Computed values

Crystal, System, Functional, Remark, C_Q (e²qQ/h) of ¹⁷O [MHz], η (EFG)
non-crystalline InGaZnO4, "O atom (bonded to 1 In and 2 Ga; 2.91 Å from the defect) at an O vacancy (charge +2; the missing O was bonded to 2 In and 1 Ga; nearest metals In at 2.3 Å, Ga at 2.9 Å, In at 3.0 Å, Ga at 3.7 Å and Ga at 3.8 Å)", DFT (r2SCAN), such values missed their lab check; a learned potential made the glass, 6.03, 0.18